Calculated properties

[M06-HF] MgLa2ZrO6 (R-3), biaxially strained by +1% in the (0001) plane: computed band-gap energy = 13.1 eV
[PBEsol+D3] HZn2PSe5 (P-1): computed band-gap energy = 1.7 eV